According to DFT (r2SCAN), silver impurity atoms dissolved in hexagonal titanium diboride (No. 191) (rich limits set by the pure elements or spontaneous vacancies, ignoring other compounds) (remark: not checked against measurements; may not be converged with the cell's size; this route is in doubt) has an equilibrium interstitial diffusion activation energy Q in the Ti-rich limit, measured from its lowest-energy site of 8.18 eV and an equilibrium interstitial diffusion activation energy Q in the B-rich limit, measured from its lowest-energy site of 10.37 eV.
At the DFT (r2SCAN) level, zinc impurity atoms dissolved in cubic hafnium nitride (No. 225) (rich limits set by the pure elements or spontaneous vacancies, ignoring other compounds) (remark: not checked against measurements) shows an equilibrium interstitial diffusion activation energy Q in the Hf-rich limit, measured from its lowest-energy site of 8.31 eV and an equilibrium interstitial diffusion activation energy Q in the N-rich limit, measured from its lowest-energy site of 9.20 eV.
At the PBEsol on r2SCAN geometries level, platinum impurity atoms dissolved in orthorhombic titanium disilicide (No. 70) (rich limits set by the pure elements or spontaneous vacancies, ignoring other compounds) (remark: not checked against measurements) shows an equilibrium interstitial diffusion activation energy Q in the Ti-rich limit, measured from its lowest-energy site of 3.04 eV and an equilibrium interstitial diffusion activation energy Q in the Si-rich limit, measured from its lowest-energy site of 3.74 eV.
At the optB86b-vdW on r2SCAN geometries level, manganese impurity atoms dissolved in tetragonal dititanium nitride (No. 136) (rich limits set by the pure elements or spontaneous vacancies, ignoring other compounds) (remark: not checked against measurements) shows an equilibrium interstitial diffusion activation energy Q in the Ti-rich limit, measured from its lowest-energy site of 2.00 eV and an equilibrium interstitial diffusion activation energy Q in the N-rich limit, measured from its lowest-energy site of 4.17 eV.
According to PBEsol on r2SCAN geometries, silver impurity atoms dissolved in tetragonal dimolybdenum nitride (No. 141) (rich limits set by the pure elements or spontaneous vacancies, ignoring other compounds) (remark: not checked against measurements; the host's order may not be its lowest; the perfect host can distort, which makes this less sure; a lower, rearranged form of the interstitial may be missing; this route is in doubt) has an equilibrium interstitial diffusion activation energy Q in the Mo-rich limit, measured from its lowest-energy site of 6.62 eV and an equilibrium interstitial diffusion activation energy Q in the N-rich limit, measured from its lowest-energy site of 6.92 eV.
According to RPBE on r2SCAN geometries, dissolved Mo in Ti5Si3 (P63/mcm) (rich limits set by the pure elements or spontaneous vacancies, ignoring other compounds) (remark: not checked against measurements; a lower, disordered structure isn't counted; this route is in doubt) has an equilibrium interstitial diffusion activation energy Q in the Ti-rich limit, measured from its lowest-energy site of 3.01 eV and an equilibrium interstitial diffusion activation energy Q in the Si-rich limit, measured from its lowest-energy site of 4.21 eV.
According to PBEsol on r2SCAN geometries, dissolved Na in TaSi2 (P6222) (rich limits set by the pure elements or spontaneous vacancies, ignoring other compounds) (remark: not checked against measurements) has an equilibrium interstitial diffusion activation energy Q in the Ta-rich limit, measured from its lowest-energy site of 5.12 eV and an equilibrium interstitial diffusion activation energy Q in the Si-rich limit, measured from its lowest-energy site of 5.54 eV.
At the optB86b-vdW on r2SCAN geometries level, cobalt impurity atoms dissolved in hexagonal tungsten carbide (No. 187) (rich limits set by the pure elements or spontaneous vacancies, ignoring other compounds) (remark: not checked against measurements) shows an equilibrium interstitial diffusion activation energy Q in the W-rich limit, measured from its lowest-energy site of 5.94 eV and an equilibrium interstitial diffusion activation energy Q in the C-rich limit, measured from its lowest-energy site of 6.43 eV.